First-principles data

r2SCAN on r2SCAN+rVV10 geometries run on TiN(111), with a full layer of NH in the places of the next N, B atom (bonded to 3 Cl, and to N of the surface) of intact adsorbed BCl3, coverage 1.08 per nm² (remark: an idealized termination) finished: Bader charge on B in the ground state = 2.08 e, Q_Bader of B (final state, incl. core-hole charge) = 0.73 e, Bader electrons gained by the adsorbate upon core-hole creation (overestimates the charge transfer) = 0.92
r2SCAN on r2SCAN+rVV10 geometries run on wurtzite ZnO(10-10) face after fluorination to 11.9 F atoms per nm², B atom (in B2H6; bonded to 3 H, and to O of the surface) of reacted B2H6 (rearranged), surface concentration Γ = 0.75 nm⁻² (remark: the surface is metastable, as it has a lower form; other products may be lower) finished: Bader charge on B in the ground state = 1.98 e, Q_Bader of B (final state, incl. core-hole charge) = 0.66 e, Bader electrons gained by the adsorbate upon core-hole creation (overestimates the charge transfer) = 0.56
DFT (r2SCAN) run on additional B atom in a-Ti37Al27C36, in one cell, at the highest saddle of the easiest endless path, with nearby atoms Al 2.06, Al 2.10, Ti 2.20, Al 2.31 Å away (remark: a learned potential made the glass) finished: B Bader charge = -2.95 e, approximate partial volume of B = 5.1 Å^3, displacement of the most displaced host atom (Al) = 0.42 Å
r2SCAN on r2SCAN+rVV10 geometries run on HfO2(001) (monoclinic, clean surface), B atom (bonded to 4 H and B; 1.8 Å above the adsorbate-free surface's top heavy atom) of intact adsorbed B2H6, surface concentration Γ = 0.95 nm⁻² (remark: the surface is metastable, as it has a lower form; at best metastable, as a reacted form is lower; a bond of the surface opens) finished: Bader charge on B in the ground state = 1.80 e, Q_Bader of B (final state, incl. core-hole charge) = -0.24 e, Bader electrons gained by the adsorbate upon core-hole creation (overestimates the charge transfer) = 0.26
DFT (r2SCAN) run on additional B atom in a-WN, in one cell, at the highest saddle of the easiest endless path, with nearby atoms N 1.43, W 2.11, W 2.43, W 2.55, W 2.59, W 2.69 Å away (remark: a learned potential made the glass) finished: B Bader charge = 0.74 e, approximate partial volume of B = 5.6 Å^3, displacement of the most displaced host atom (W) = 0.32 Å
DFT (r2SCAN) run on hexagonal gallium nitride (GaN) [P63mc], decohesion at a (10-10) layer of boron atoms substituting for gallium, wurtzite phase, B areal density 1.51 nm⁻² (1 per 4 in-plane primitive cells), neutral supercell, cleavage plane between atomic layers separated by 1.84 Å, mixed Ga/N termination on each side, B on the relaxed cleavage surface finished: Bader charge on B = 2.18 e, shortest boron-nitrogen distance = 1.41 Å, height of boron relative to the outermost substrate atom = -0.55 Å